## monoclinic In5NAsP2Sb (Pm, No. 6)
PET-OMAD-S (machine-learned potential) results
longitudinal speed of sound in a polycrystal: 4.053 km/s
transverse speed of sound in a polycrystal: 2.020 km/s
elastic Debye temperature: 229.5 K

## monoclinic Sr4Cu3AgZn2 (Cm, No. 8)
r²SCAN results
longitudinal speed of sound in a polycrystal: 3.395 km/s
transverse speed of sound in a polycrystal: 1.781 km/s
elastic Debye temperature: 202.3 K

## triclinic Ta10CuPd (P-1, No. 2)
PBEsol results
longitudinal speed of sound in a polycrystal: 4.275 km/s
transverse speed of sound in a polycrystal: 2.002 km/s
elastic Debye temperature: 260.9 K

## triclinic LiCdInTeSe2 (P1, No. 1)
PBEsol results
longitudinal speed of sound in a polycrystal: 3.169 km/s
transverse speed of sound in a polycrystal: 1.600 km/s
elastic Debye temperature: 175.0 K

## monoclinic Ta5Nb3N6 (C2/m, No. 12)
PBEsol results
longitudinal speed of sound in a polycrystal: 6.396 km/s
transverse speed of sound in a polycrystal: 3.477 km/s
elastic Debye temperature: 509.9 K

## monoclinic MgY2Zn2Cd2 (C2/m, No. 12)
PBEsol results
longitudinal speed of sound in a polycrystal: 4.123 km/s
transverse speed of sound in a polycrystal: 2.175 km/s
elastic Debye temperature: 260.9 K

## SrCaAuO2Cl (P2/m)
PBEsol results
longitudinal speed of sound in a polycrystal: 3.964 km/s
transverse speed of sound in a polycrystal: 1.939 km/s
elastic Debye temperature: 238.7 K

## HfZn3Al2Ga (C2/m)
PBEsol results
longitudinal speed of sound in a polycrystal: 4.866 km/s
transverse speed of sound in a polycrystal: 2.807 km/s
elastic Debye temperature: 357.1 K

## orthorhombic Hf4Zr2VSb2 (Amm2, No. 38)
PBEsol results
longitudinal speed of sound in a polycrystal: 4.138 km/s
transverse speed of sound in a polycrystal: 2.102 km/s
elastic Debye temperature: 255.4 K

## cubic Ti4SnTe8 (F-43m, No. 216)
SevenNet-l3i5 (machine-learned potential) results
longitudinal speed of sound in a polycrystal: 2.471 km/s
transverse speed of sound in a polycrystal: 1.280 km/s
elastic Debye temperature: 138.2 K

## rhombohedral BaTiO3 (R3m)
rigid-ion Morse (force field) results
remark: doubtful
longitudinal speed of sound in a polycrystal: 6.811 km/s
transverse speed of sound in a polycrystal: 3.818 km/s
elastic Debye temperature: 540.5 K
measured: BaTiO3 (P4mm): longitudinal speed of sound 5.65 km/s (293 K, sample density 5.5 g/cm3), transverse speed of sound 3.03 km/s (293 K, sample density 5.5 g/cm3)

## orthorhombic Fr3CsCuBr3 (Amm2, No. 38)
PBEsol results
longitudinal speed of sound in a polycrystal: 1.920 km/s
transverse speed of sound in a polycrystal: 1.023 km/s
elastic Debye temperature: 93.40 K

## Ca4H6BrCl (C2/m)
PBEsol results
longitudinal speed of sound in a polycrystal: 5.624 km/s
transverse speed of sound in a polycrystal: 3.321 km/s
elastic Debye temperature: 454.5 K

## cubic Sc2Ir6B (Fm-3m, No. 225)
PET-OMAD-S (machine-learned potential) results
longitudinal speed of sound in a polycrystal: 4.981 km/s
transverse speed of sound in a polycrystal: 2.684 km/s
elastic Debye temperature: 369.6 K

## Ca3PBr2Cl (P4/mmm)
PBEsol results
longitudinal speed of sound in a polycrystal: 5.032 km/s
transverse speed of sound in a polycrystal: 2.967 km/s
elastic Debye temperature: 325.8 K

## hexagonal Mn5Fe (P-6m2, No. 187)
HSE06 results
longitudinal speed of sound in a polycrystal: 7.423 km/s
transverse speed of sound in a polycrystal: 3.717 km/s
elastic Debye temperature: 574.4 K

## monoclinic YLuBiSbO8 (C2, No. 5)
PBEsol results
longitudinal speed of sound in a polycrystal: 5.431 km/s
transverse speed of sound in a polycrystal: 2.880 km/s
elastic Debye temperature: 413.1 K

## Cu3NiTe2Se2 (Cmm2)
PBEsol results
longitudinal speed of sound in a polycrystal: 2.696 km/s
transverse speed of sound in a polycrystal: 1.406 km/s
elastic Debye temperature: 170.7 K

## orthorhombic VWIrRh5 (Amm2, No. 38)
PBEsol results
longitudinal speed of sound in a polycrystal: 6.122 km/s
transverse speed of sound in a polycrystal: 3.407 km/s
elastic Debye temperature: 472.9 K

## orthorhombic TaV2Ni6Zn3 (Cmmm, No. 65)
PBEsol results
longitudinal speed of sound in a polycrystal: 5.678 km/s
transverse speed of sound in a polycrystal: 3.000 km/s
elastic Debye temperature: 437.8 K

## orthorhombic Fe5Al6 (Immm, No. 71)
PBEsol results
longitudinal speed of sound in a polycrystal: 6.754 km/s
transverse speed of sound in a polycrystal: 3.600 km/s
elastic Debye temperature: 515.6 K

## orthorhombic ScFe2GeC (Cmcm, No. 63)
r²SCAN results
longitudinal speed of sound in a polycrystal: 6.433 km/s
transverse speed of sound in a polycrystal: 3.348 km/s
elastic Debye temperature: 477.5 K

## orthorhombic Rb2CuAgHfTe4 (C222, No. 21)
PBEsol results
longitudinal speed of sound in a polycrystal: 2.619 km/s
transverse speed of sound in a polycrystal: 1.483 km/s
elastic Debye temperature: 154.7 K

## MgZn2HgSTe3 (Amm2)
r²SCAN results
longitudinal speed of sound in a polycrystal: 3.612 km/s
transverse speed of sound in a polycrystal: 1.845 km/s
elastic Debye temperature: 200.4 K